First-principles data

DFT-r2SCAN run on La4Co2ZnCd2 (Pm) finished: average distance from Zn to its 2 nearest neighbors = 2.974 Å, average distance from Cd to its 2 nearest neighbors = 3.075 Å